DFT results

aqueous [Ta(SO4)(OH)3(H2O)2] (distorted octahedral, singlet, ligand bound by 1 sulfuryl O; ligand, in any protonation state: sulfate) was studied in ωB97M-V/SMD//B3LYP-D4 with no outer waters, where its Wiberg bond order from Ta to the ligand's sulfuryl O equals 0.67, its lowest Wiberg bond order from Ta to hydroxide equals 1.00, its highest Wiberg bond order from Ta to hydroxide equals 1.03, its lowest Wiberg bond order from Ta to water equals 0.33 and its highest Wiberg bond order from Ta to water equals 0.37.
[Ta(H2NSO3)(OH)4(H2O)]⁰(aq) (distorted octahedral, singlet, ligand bound by 1 sulfuryl O; ligand, in any protonation state: sulfamate) was studied in ωB97M-V/SMD//B3LYP-D4 with no outer waters, where its Wiberg bond order from Ta to the ligand's sulfuryl O equals 0.35, its lowest Wiberg bond order from Ta to hydroxide equals 0.91, its highest Wiberg bond order from Ta to hydroxide equals 0.99 and its Wiberg bond order from Ta to water equals 0.32.